HSEsol predicts that a (110) slab of monoclinic Ca3Zn2Ge4 [No. 12] (11.7 Å film) (remark: doubtful: it includes the strain energy of another functional's geometry) has a surface energy σ of 0.85 J m-2. DFT-HSE06 gives a (100) slab of monoclinic Rh3NiB2 [No. 12] (16.4 Å film) (remark: doubtful: it includes the strain energy of another functional's geometry) a surface energy σ of 2.43 J m-2. DFT-PBEsol gives a (010) slab of orthorhombic FeCoNi3 [No. 63] (17.3 Å film) a surface energy σ of 2.82 J m-2. DFT-PBEsol gives a (100) slab of tetragonal CdSnWO6 [No. 102] (4.8 Å film) a surface energy σ of 0.81 J m-2. DFT-PBEsol predicts that a (11-20) slab of rhombohedral InGa2B2Sb5 [No. 160] (8.2 Å film) has a surface energy σ of 0.38 J m-2. DFT-HSE06 predicts that a (010) slab of monoclinic Ag2CdSiSeTe3 [No. 8] (4.4 Å film) has a surface energy σ of 0.25 J m-2. DFT-PBEsol gives the (110) surface of Y3PdCu2 [P4/mmm] (7.3 Å film) a surface energy σ of 1.20 J m-2. PET-OMAD-S (machine-learned potential) gives the (110) surface of MgInBi [F-43m] (9.9 Å film) a surface energy σ of 0.44 J m-2. DFT-r2SCAN gives a (11-20) slab of rhombohedral Sc3C [No. 166] (8.2 Å film) a surface energy σ of 1.59 J m-2. MACE-MPA-0 (machine-learned potential) gives a (110) slab of tetragonal FeCo5 [No. 123] (10.4 Å film) a surface energy σ of 2.44 J m-2. DFT-r2SCAN predicts that a (010) slab of monoclinic NbPtGe [No. 11] (7.8 Å film) has a surface energy σ of 1.89 J m-2. N12 gives a (010) slab of monoclinic InAl2P3 [No. 9] (17.8 Å film) (remark: doubtful: it includes the strain energy of another functional's geometry) a surface energy σ of 0.76 J m-2. DFT-r2SCAN gives a (11-20) slab of trigonal ordered In0.5Al0.5P0.5Sb0.5 [No. 156] (6.3 Å film) a surface energy σ of 0.51 J m-2. DFT-HSE06 predicts that the (100) surface of Ta2WTiC4 [I-4m2] (8.8 Å film) (remark: doubtful: it includes the strain energy of another functional's geometry) has a surface energy σ of 1.61 J m-2. DFT-r2SCAN predicts that the (010) surface of Hf2ZrTiN2 [Amm2] (7.5 Å film) has a surface energy σ of 2.44 J m-2. PET-OMat-S (machine-learned potential) gives a (101) slab of tetragonal Pt2Pd3Cu [No. 123] (10.7 Å film) a surface energy σ of 1.63 J m-2.